At the r2SCAN with HSE06 band edges level, a gold interstitial defect in InAl$_3$P$_4$ (No. 215) (ordered alloy, chemical potentials referenced to the elemental phases) (remark: a lower state may be missing; not checked against measurements) shows a formation energy with Fermi level in mid gap of 2.29 eV and a most stable charge with Fermi level in mid gap of 1 e. According to r2SCAN with HSE06 band edges, a molybdenum interstitial defect in MgZn$_3$Se$_4$ (No. 215) (ordered alloy, chemical potentials referenced to the elemental phases) (remark: a lower state may be missing; not checked against measurements) has a formation energy with Fermi level in mid gap of 3.71 eV and a most stable charge with Fermi level in mid gap of 2 e.